First-principles data

TaF3Cl (Pm-3m); GGA-PBEsol; νH: 0.362